Calculated properties

half-Heusler TiNiSb(110), 8.3 Å slab by PBEsol -> electronic DOS in a window of about ±0.2 eV centered on the Fermi energy 0.624 states/eV per atom